First-principles data

monoclinic TiO(SO4) (C2/c), (010)-oriented surface, terminated by 2 O over 2 O and Ti by r2SCAN → surface energy 0.6 J/m2
orthorhombic BaSbO2Cl (Cmcm), (010)-oriented surface, terminated by half a layer of Cl over Ba by r2SCAN → surface energy 0.4 J/m2
orthorhombic UPdGe (Pnma), (101)-oriented surface, terminated by U2PdGe over PdGe by r2SCAN → surface energy 1.2 J/m2
RbLiO (Pnma), (102) surface, ending in Li over Rb by r2SCAN → surface energy 0.4 J/m2
YVO4 (I41/amd), (100) surface, ending in O over YVO2 by r2SCAN → surface energy 0.6 J/m2
WMnB (Pnma), (001) surface, ending in Mn over B by r2SCAN → surface energy 3.0 J/m2
monoclinic CrSn(PO4)2 (P21/m), (010)-oriented surface, terminated by 2 O over CrSnP2O4 by r2SCAN+U → surface energy 0.5 J/m2
pyrite-type PtP2 (Pa-3), (110) surface, ending in P over Pt2P2 by r2SCAN → surface energy 2.0 J/m2
NaCl-type DyP, (111)-oriented surface, terminated by half a layer of Dy over P by r2SCAN → surface energy 2.1 J/m2
Rb2CoF4 (I4/mmm), (114) surface, ending in RbF over half a plane of F and Co by r2SCAN+U → surface energy 0.5 J/m2
orthorhombic Pt2NiGe (Fmmm), (111)-oriented surface, terminated by Ni over PtGe by r2SCAN → surface energy 1.5 J/m2
CaPtSi (Pnma), (101) surface, ending in 2 Ca over Pt by r2SCAN → surface energy 0.8 J/m2
half-Heusler ScPdSb (F-43m), (110)-oriented surface, terminated by ScPdSb over ScPdSb by r2SCAN → surface energy 1.3 J/m2
orthorhombic CaAl2Se2S2 (Cccm), (113)-oriented surface, terminated by CaAl2 over S by r2SCAN → surface energy 0.5 J/m2
cubic CaPd3O4 (Pm-3n), (110)-oriented surface, terminated by half a layer of CaO2 over Pd by r2SCAN → surface energy 1.8 J/m2
tetragonal Y4Ag3Au (P4/mmm), (104)-oriented surface, terminated by Y4Ag3Au over Y4Ag3Au by r2SCAN → surface energy 1.1 J/m2